DFT results

MS1 predicts that the point defect Vac_Pt× in SrLaPt₂P₂ in No. 164 (24 atoms/cell) has a density of states within about 0.4 eV of the Fermi level of 0.281 states/eV per atom.

HSE predicts that Si substituting for Al in Fr2TlAlF6 in Fm-3m (1 in 4) has a calculated widest gap near the Fermi level of 6.436 eV and a calculated gap between filled and empty levels of 0.000 eV.

HSE gives the (001) facet of NaRuBi₂O₆ in No. 14 (8.0 Å thick film) (remark: not the ground state) a largest spin moment on one atom of 1.582 μB.

MACE-MPA-0+D3(BJ) (machine-learned potential) predicts that Cs₂MgBr₂Cl₂ in No. 139 has an elastic Debye temperature of 158.1 K.

TM gives MoAl in No. 227 (remark: doubtful) a mean Fermi velocity of 4.427 10⁵ m/s.

GGA-PBEsol predicts that Ir4Bi4TeS3 in R3 has a volume of 20.3 Å³ per atom.

HSE predicts that Zr₁₀Ga₃Bi₃ in No. 189 has a density of states within about 0.4 eV of the Fermi level of 0.437 states/eV per atom, a shear modulus (Hill average) of 61.90 GPa, a Young's modulus (Hill average) of 157.3 GPa, an elastic constant C11 of 210.8 GPa, an elastic constant C12 of 100.9 GPa and an elastic constant C13 of 48.04 GPa.

rev-vdW-DF2 gives SnSi₃S₄Te₄ in No. 1 a volume of 29.7 Å³ per atom.